DFT results

Task: estimate the LDA + Kubo-Greenwood on PBEsol geometries result for randomly distributed substitutional Fe on Si sites in FeSi2 in #123 (defect site fraction 6.2/100 overall, 9% on Si sites, FM initial guess, static ions, mean over x, y and z) (remark: not checked against measurements; the true value may be far higher, owing to localization; the host has few or slow carriers, so it may be off severalfold; functionals differ widely on it).
Answer: spin-up residual resistivity (spin parallel to the initial moments) 660 uOhm cm and spin-down residual resistivity (spin antiparallel to the initial moments) 630 uOhm cm

Q: What does r²SCAN + Kubo-Greenwood on PBEsol geometries give for randomly placed interstitial H atoms in Co in P63/mmc (12.0 per 100 lattice sites, begun with parallel moments, atoms at rest, averaged over directions) (remark: not checked against measurements; the extrapolation to zero broadening is over 20% unsure; functionals differ widely on it; this functional tends to overestimate metals' moments)?
A: The spin-up residual resistivity (spin parallel to the initial moments) is 38 uOhm cm and the spin-down residual resistivity (spin antiparallel to the initial moments) is 23 uOhm cm.